DFT results

A neutral O vacancy (next to 1 Al and 2 Ta) in ScAlTa2O8 [P2/m] (24-atom cell) was studied in DFT (r2SCAN), where its mean outward displacement of first-shell atoms from the defect site equals 0.024 Å and its maximum atomic displacement in the host lattice equals 0.253 Å. Within DFT-PBEsol, a neutral Co antisite on the Fe site (Co<sub>Fe</sub>) in Ni<sub>7</sub>Co<sub>2</sub>Fe<sub>2</sub>Mn [P-4m2] (48-atom simulation cell) is found to have a mean outward displacement of first-shell atoms from the defect site of -0.012 Å and a maximum atomic displacement in the host lattice of 0.026 Å. Within DFT (r2SCAN), a neutral Pt vacancy (V<sub>Pt</sub>) (8-fold site) in NiPt<sub>4</sub>La [P-31m] (36-atom simulation cell) is found to have a mean outward displacement of first-shell atoms from the defect site of -0.028 Å and a maximum atomic displacement in the host lattice of 0.065 Å. A neutral Pd vacancy (V<sub>Pd</sub>) (site 2 of 3) in Pd<sub>5</sub>Mn<sub>2</sub>Sb [Pbam] (32-atom simulation cell) was studied in DFT-PBEsol, where its mean outward displacement of first-shell atoms from the defect site equals -0.047 Å and its maximum atomic displacement in the host lattice equals 0.178 Å. Within DFT (r2SCAN), a neutral P vacancy (V<sub>P</sub>) (next to 1 P and 4 Re) in Re<sub>3</sub>P<sub>4</sub> [P-1] (35-atom simulation cell) is found to have a mean outward displacement of first-shell atoms from the defect site of 0.025 Å and a maximum atomic displacement in the host lattice of 0.148 Å. A neutral Tl antisite on the Pd site (Tl<sub>Pd</sub>) in PdTlF<sub>3</sub> [Pm-3m] (40-atom simulation cell) was studied in DFT (r2SCAN), where its mean outward displacement of first-shell atoms from the defect site equals 0.220 Å and its maximum atomic displacement in the host lattice equals 0.548 Å. Within DFT (r2SCAN), a neutral Ge vacancy (V<sub>Ge</sub>) in AlCa<sub>2</sub>GeP [P2<sub>1</sub>/m] (30-atom simulation cell) is found to have a mean outward displacement of first-shell atoms from the defect site of -0.115 Å and a maximum atomic displacement in the host lattice of 0.321 Å. A neutral Hf antisite on the vanadium site (Hf<sub>V</sub>) in Mn<sub>4</sub>VHf [F-43m] (24-atom simulation cell) was studied in DFT (r2SCAN) (remark: doubtful), where its mean outward displacement of first-shell atoms from the defect site equals 0.012 Å and its maximum atomic displacement in the host lattice equals 0.035 Å. Within DFT (r2SCAN), a neutral Si antisite on the C site (Si<sub>C</sub>) in SnSi<sub>4</sub>C [Imm2] (30-atom simulation cell) is found to have a mean outward displacement of first-shell atoms from the defect site of 0.325 Å and a maximum atomic displacement in the host lattice of 0.378 Å. Within DFT (r2SCAN), a neutral Si vacancy (V<sub>Si</sub>) (next to 4 Ge, 1 Hf, 5 Si and 4 Ti) in Ti<sub>3</sub>HfGe<sub>2</sub>Si<sub>6</sub> [C2] (36-atom simulation cell) is found to have a mean outward displacement of first-shell atoms from the defect site of -0.022 Å and a maximum atomic displacement in the host lattice of 0.133 Å. A neutral Ti antisite on the Ge site (Ti<sub>Ge</sub>) (next to 2 Ge and 8 Mo) in Mo<sub>8</sub>Ti<sub>2</sub>Ge<sub>3</sub>Si<sub>3</sub> [P1] (32-atom simulation cell) was studied in DFT (r2SCAN), where its mean outward displacement of first-shell atoms from the defect site equals 0.011 Å and its maximum atomic displacement in the host lattice equals 0.058 Å. Within DFT (r2SCAN), a neutral Fe vacancy (V<sub>Fe</sub>) in Sn<sub>2</sub>ZnFeO<sub>6</sub> [R3] (40-atom simulation cell) is found to have a mean outward displacement of first-shell atoms from the defect site of 0.116 Å and a maximum atomic displacement in the host lattice of 0.251 Å. Within DFT (r2SCAN), a neutral Bi-on-Ni antisite in Ni3In2Bi [P-6m2] (36-atom cell) is found to have a mean outward displacement of first-shell atoms from the defect site of 0.169 Å and a maximum atomic displacement in the host lattice of 0.285 Å. Within r2SCAN+D3(BJ), a neutral Ta antisite on the W site (Ta<sub>W</sub>) (site 2 of 3) in W<sub>3</sub>TaS<sub>2</sub>Se<sub>6</sub> [P3m1] (36-atom simulation cell) is found to have a mean outward displacement of first-shell atoms from the defect site of 0.028 Å and a maximum atomic displacement in the host lattice of 0.039 Å. Within DFT (r2SCAN), a neutral Te vacancy (V<sub>Te</sub>) (site 6 of 6) in HgCd<sub>4</sub>MgTe<sub>6</sub> [Cm] (36-atom simulation cell) is found to have a mean outward displacement of first-shell atoms from the defect site of -0.205 Å and a maximum atomic displacement in the host lattice of 2.183 Å. Within DFT (r2SCAN), a neutral N vacancy (V<sub>N</sub>) (next to 1 Al and 5 Sc) in AlSc<sub>4</sub>YN<sub>6</sub> [Pm] (24-atom simulation cell) is found to have a mean outward displacement of first-shell atoms from the defect site of 0.084 Å and a maximum atomic displacement in the host lattice of 0.297 Å.